rhombohedral SrLaAsTe in R3m, at 600 K; r²SCAN+rVV10; median free path (heat carriers) 16 nm; median speed (heat carriers) 1.8 km/s; median lifetime (heat carriers) 8.0 ps